compound & system & method & remark & result \\
\hline
an isolated pair of neutral I and Pt atoms & lowest electronic state found, classical scattering by the repulsive part of the potential, by centre-of-mass energy & scalar-relativistic Hartree-Fock & not checked against measurements & momentum-transport cross section for collisions at 100 eV 5.82 Å²; momentum-transport cross section for collisions at 300 eV 3.88 Å²; momentum-transport cross section for collisions at 1000 eV 2.25 Å²; momentum-transport cross section for collisions at 3000 eV 1.26 Å² \\
ionizing electron–SiF$_{3}$(NiPr$_{2}$) collision in the gas phase that yields the SiF$_{3}$ cation, a neutral NiPr$_{2}$ fragment and 2 free electrons & - & PBE0-D3(BJ)//ωB97X-D3(BJ) & not checked against measurements & reaction threshold energy from thermochemistry at 0 K 13.54 eV \\